PBE0-D3(BJ)/SMD//B3LYP-D4 gives the aqueous cleavage of the Ge-O bond of Ge(OH)2F-OSiH3 (a cluster model of SiGe's oxide) by H2O2 (keeping its O-O bond) (3 further explicit waters, etchant at 1 mol/L, associative path) (remark: this method missed its lab check) a G(product complex) − G(separated reactants) at 25 °C of 35.8 kJ mol⁻¹.

ωB97M-V//ωB97X-D3(BJ) gives gaseous Mo(CH3)I3 (remark: the singlet is spin-contaminated, so the true gap may be twice this) a singlet–triplet splitting E(S) − E(T) of 36.2 kJ mol⁻¹.

rev-vdW-DF2//r²SCAN+rVV10 gives the reaction [C2H5O]* + Mo(cht)(CO)3 → [C2H5O]Mo(cht)(CO)2* + CO (Mo(cht)(CO)3 = tricarbonyl(cycloheptatriene)molybdenum) at a full inhibitor layer of ethanol (bound by EtOH → C2H5O* + ½ H2; 5.9 per nm²) on clean Mo(110) surface (slab cell with a surface area of 1.54 nm²) (remark: not checked against measurements; a spectator ligand has slipped on or left its metal) a reaction energy from the separated reactants to the separated products of 1.34 eV.

HSE06//r²SCAN+rVV10 gives initially bare wurtzite ZnO(10-10), after adsorbing 3.0 HF per nm² (1.34 nm² cell) a highest occupied state of the slab relative to the vacuum level of -7.94 eV and a CBM of the slab vs. vacuum of -5.33 eV.

r2SCAN meta-GGA predicts that Ar migration by the interstitial mechanism in diamond-cubic Ge (Fd-3m) (path: the lowest for long-range travel, charge 0) (remark: this method missed its lab check) has a volume of migration, defined as +∂Em/∂p of 2.8 Å3, a dE_m/dε for in-plane biaxial strain, (001) plane (ε > 0 in tension) of -16 meV/%, a minimum strain derivative of the migration barrier over orientations, uniaxial stress along [110] (tensile strain positive) of -76 meV/% and a maximum strain derivative of the migration barrier over orientations, uniaxial stress along [110] (tensile strain positive) of 60 meV/%.

r²SCAN on r²SCAN+rVV10 geometries predicts that a surface Ni atom (bonded to H, 6 Al and 3 Ni, and to Se of the adsorbate; 0.1 Å below the adsorbate-free surface's top heavy atom; one of 2 alike) beside reacted H2Se (split into Se (on Al and Ni) and 2 × H (on Ni)) on clean NiAl(110) (coverage = 1.08/nm2) (remark: other products may be lower) has a Bader atomic charge q(Ni) in the electronic ground state of -1.15 e and a final-state partial charge on Ni from Bader analysis, including the charge of the core hole of -0.48 e.

harmonic transition-state theory on r²SCAN+rVV10//rev-vdW-DF2 gives the reaction RuO(PhEt)* → RuO* + PhEt* on Ru(0001) (PhEt: ethylbenzene) (remark: the same calculation in rev-vdW-DF2 missed its lab check on barriers; DFT didn't follow the whole path; an earlier saddle may be higher) a log10(kf/s⁻¹) at 200 °C of 6.1, a log10(kf/s⁻¹) at 300 °C of 7.3, a log10(kf/s⁻¹) at 400 °C of 8.1 and a log10 of the reverse rate constant in s⁻¹ at 300 °C, per site at unit coverages of 2.1.

r2SCAN meta-GGA gives a pair made of a B-on-Si substitution and a S-on-O substitution in α-quartz SiO2 (P3_221, no. 154) (charge -1, atom: S with 1 B at 2.02 Å and 1 Si at 2.04 Å, part of the defect) a ground-state q_Bader(S) of -1.31 e.